Calculated properties

With r2SCAN meta-GGA, we obtain for Li2Sm2CuAs3 (space group P63mc) a heat of formation of -1.18 eV/atom.

With PBEsol, Reuss's bound at 300 K, we obtain for cubic intermetallic HoCu2In (space group Fm-3m) a B_R (300 K, PBEsol) of 94.8 GPa.

Calculations on rhombohedral lead metaborate (PbB2O4) (space group R-3) with r2SCAN meta-GGA (remark: without LO-TO splitting) yield a highest phonon wavenumber at q = 0 (without LO–TO splitting) of 1499 cm-1.

Calculations on monoclinic Au2SbP2 (space group C2/m) with r2SCAN meta-GGA yield a net magnetization of 0.00 μB per atom.

With HSE06+D3, we obtain for orthorhombic tantalum(V) oxybromide (TaOBr3) (space group Immm) a heat of formation of -1.51 eV/atom.

With r2SCAN+rVV10, we obtain for orthorhombic lithium trifluoroberyllate (LiBeF3) (space group Ama2) a heat of formation of -3.36 eV/atom. In experiments on LiBeF3 (phase not stated), the formation enthalpy is -394.8 kcal/mol (298 K).

With r2SCAN with independent particles and HSE06's gap, at 589 nm, we obtain for Zn4Ga4Mo3O16 (space group P63mc) an optical birefringence at λ = 589 nm (provided ħω is below the direct bandgap) of 0.327 and a n at 589 nm (for ħω < direct E_g) of 2.40.

With r2SCAN+D4, we obtain for monoclinic AgAuH2S2 (space group P2/c) a heat of formation of -0.11 eV/atom.